Simulation summary

[DFT (r2SCAN)] Ir2Si3 (space group P-3m1): magnetic moment = 0.0 μ_B/atom
[DFT (r2SCAN)] M-fergusonite TaDyO4: theoretical density = 9.23 g/cm^3, energy above the lowest-energy combination of other phases = -67 meV atom⁻¹
[DFT (r2SCAN)] Pd9Ni3Ti4 (space group P-6m2): bulk elastic modulus = 199 GPa
[r2SCAN+rVV10] (1 0 0)-oriented In2Ba2Se5 surface (space group Pna21): surface energy per unit area = 0.5 J/m2
[DFT (r2SCAN)] Ni5Co4Mn (space group Cmmm): maximum local magnetic moment = 3.56 μ_B, μ_0M_s = 1.56 T, modulus of the electron spin polarization P(E_F) = 56 %, E(lowest non-FM order) − E(FM) = 61.3 meV per magnetic atom
[r2SCAN+D4] PtSe4 (space group P21/c): magnetic moment = 0.0 μ_B/atom
[DFT (r2SCAN)] HfSc8B12N2F (space group P-3m1): magnetic moment = 0.0 μ_B/atom
[hybrid DFT (HSE06)] Ga2C3O9 (space group R-3c): magnetic moment = 0.0 μ_B/atom
[DFT (PBEsol)] BiZrTh (space group I4/mmm): magnetic moment = 0.0 μ_B/atom
[the study of doping limits (r2SCAN, against HSE06's band edges)] Bi4B6O15 (space group C2/c): n-type pinning energy below the CBM = 1.48 eV
[DFT (r2SCAN)] ThP2O7 (space group Cmcm): theoretical density = 3.73 g/cm^3, cohesive energy per atom = 6.23 eV atom⁻¹; vs lab value: ThP2O7 (α, cubic, Pa-3): density 4.06 g/cm³ (powder)
[hybrid DFT (HSE06)] Sn4Cd2Ag8GdNaSe8S8 (space group C2): calculated energy band gap = 1.2 eV
[r2SCAN+rVV10] NaSiSe2 (space group P2/m): ΔE_f = -0.8 eV atom⁻¹
[r2SCAN+U] Ga2Mg5La10Ge3O29 (space group P1): energy above the lowest-energy combination of other phases = 30 meV atom⁻¹
[the study of a defect in HSE06 (with r2SCAN's lattice and size correction)] double perovskite MgSr2TeO6 (space group I4/m), vacancy on the O sublattice (VO): E_C − E_D (HSE06) = 2.45 eV, depth of the deepest anion vacancy level from the nearest band edge (HSE06) = 2.24 eV
[DFT (r2SCAN)] CeHfO2N (space group Pna21), neutral N vacancy, N-rich: ΔE_f = 4.5 eV
[DFT (r2SCAN)] Os3Nd2CaSi9 (space group Cmmm): ΔE_f = -0.5 eV atom⁻¹
[r2SCAN+rVV10] (1 1 2)-oriented NiScNd surface (space group Pnma), NM calculation: surface energy per unit area = 1.3 J/m2
[hybrid DFT (HSE06)] SiS (space group Cmcm): calculated minimum direct band gap = 0.88 eV
[hybrid DFT (HSE06)] GaLiO2 (space group I-42d): magnetic moment = 0.0 μ_B/atom
[DFT (r2SCAN)] Sn8Zn8Mg8Ge8AsN31 (space group P1): magnetic moment = 0.0 μ_B/atom
[hybrid DFT (HSE06)] Rb2GdLuO4 (space group P2/m): calculated minimum direct band gap = 4.94 eV, calculated E_gap with SO coupling = 4.80 eV, theoretical density = 6.89 g/cm^3, energy above the lowest-energy combination of other phases = 6 meV atom⁻¹
[DFT (r2SCAN)] GdSn23O47F (space group Amm2): bulk elastic modulus = 201 GPa
[DFT (r2SCAN)] Hf6Hg4C5 (space group P-3m1): theoretical density = 13.44 g/cm^3, energy above the lowest-energy combination of other phases = 24 meV atom⁻¹, cohesive energy per atom = 5.96 eV atom⁻¹, N(E_F) = 0.35 per eV per atom
[DFT (r2SCAN)] TcCoN2 (space group P-6m2) (remark: the magnetic order is undecided): maximum local magnetic moment = 1.21 μ_B, μ_0M_s = 0.00 T
[DFT (r2SCAN)] KLi3Ba2Y2ZrO9 (space group C2221), (110) surface (remark: about 0.9 eV more on a face of like energy): semi-local DFT ionization potential (IP) = 4.40 eV, CBM depth below vacuum (semi-local functional) = 0.20 eV
[DFT (r2SCAN)] CdBi2S4 (space group Fd-3m): r2SCAN high-frequency relative permittivity = 8.79
[DFT (r2SCAN)] Li2ThGe2 (space group I4/mmm): bulk elastic modulus = 62 GPa
[r2SCAN+U] Ni15CrSi8O32 (space group C2/m): maximum local magnetic moment = 3.14 μ_B, μ_0M_s = 0.04 T, E(lowest non-FM order) − E(FM) = -2.3 meV per magnetic atom
[DFT (r2SCAN)] SmCuC2N4 (space group R-3m) (remark: 4f levels left out): calculated energy band gap = 1.9 eV
[r2SCAN+rVV10] (2 0 1)-oriented BiNa2RbTe3 surface (space group P213): surface energy per unit area = 0.4 J/m2
[r2SCAN+rVV10] (1 0 0)-oriented InTl2Se3 surface (space group Ibam): surface energy per unit area = 0.3 J/m2